Computed values

r²SCAN on HSE06 geometries predicts that interstitial Cu in α-quartz SiO2 [P3221] (charge +2, spin 1/2, about C1 symmetry, nucleus: O with 2 Si at 1.63 to 1.67 Å, 2.4 Å from the atom with the most spin) (remark: the sign means little, as η is near 1) has an oxygen-17 quadrupole coupling constant (QCC) of -4.52 MHz.
r²SCAN on HSE06 geometries gives a tin–hydrogen defect pair (Sn_Hf–H_i) in monoclinic HfO2 (charge 0, spin 1/2, about C1 symmetry, nucleus: O with 3 Hf at 2.12 to 2.20 Å and 1 Sn at 2.24 Å, 2.24 Å from the atom with the most spin) (remark: this charge is never the stable one) an oxygen-17 quadrupole coupling constant (QCC) of -1.10 MHz and a spin density integrated over the atom's Voronoi cell of 0.095 electrons.
r²SCAN on HSE06 geometries predicts that substitutional lithium on the zinc site (Li_Zn) in InGaZnO4 [P2/m] (Ga and Zn ordered in rows, charge 0, spin 1/2, about C1 symmetry, nucleus: O with 1 Li at 1.95 Å and 3 In at 2.13 to 2.14 Å, 2.84 Å from the atom with the most spin) has an oxygen-17 quadrupole coupling constant (QCC) of 2.57 MHz and a spin density integrated over the atom's Voronoi cell of 0.051 electrons.
r²SCAN on HSE06 geometries predicts that a hydrogen–hydrogen defect pair (H_i–H_i) in sapphire (Al2O3) (charge +1, spin 1/2, about C1 symmetry, nucleus: O with 1 H at 1.76 Å and 4 Al at 1.87 to 2.01 Å, 1.76 Å from the atom with the most spin) (remark: this charge is never the stable one) has an oxygen-17 quadrupole coupling constant (QCC) of 1.64 MHz and a spin density integrated over the atom's Voronoi cell of 0.095 electrons.